Crystal	Space group	Case	Method	Result
Nd3Th4N7	R3	-	DFT-r2SCAN	ρ_calc 10.06 g cm⁻³; decomposition energy (negative if stable) 1 meV atom⁻¹; DOS(EF) 0.33 per eV per atom
CdSeS	P213	temperature: 600, bands: hse06, carriers: holes, doping: 19	AMSET without the carriers' screening of phonons (r²SCAN's bands fitted to HSE06's, with spin-orbit coupling)	hole mobility at 600 K (AMSET) 17 cm2/V·s; second-best-axis μp at 600 K computed with AMSET 17 cm2/V·s; POP share of the total hole scattering rate at 600 K (pure crystal) 98 %; inverse hole lifetime due to polar phonons in the impurity-free crystal at 600 K 191.9 per ps; μh (p = 10¹⁹ cm⁻³, 600 K, AMSET) 16 cm2/V·s; p-type conductivity at p = 10¹⁹ cm⁻³ and 600 K (AMSET) 25 S/cm